Computed values

Compound & Symmetry & Method & Result \\
\hline
trigonal HfZrTiO$_{6}$ & P3m1 & GGA-PBE & wavenumber of the lowest-lying optical phonon at the Brillouin zone centre (negative if imaginary) -182.6 cm^-1; direction-averaged optical dielectric constant 6.888; static refractive index n(0) averaged over directions 2.624 \\
hexagonal zirconium mononitride (ZrN) & P6$_{3}$/mmc & r²SCAN & wavenumber of the lowest-lying optical phonon at the Brillouin zone centre (negative if imaginary) 128.7 cm^-1 \\
orthorhombic GaAlPSb & Pmm2 & LDA & wavenumber of the lowest-lying optical phonon at the Brillouin zone centre (negative if imaginary) 73.59 cm^-1 \\
YPbPSe & P4/mmm & MACE-MPA-0 (machine-learned potential) & wavenumber of the lowest-lying optical phonon at the Brillouin zone centre (negative if imaginary) 45.14 cm^-1 \\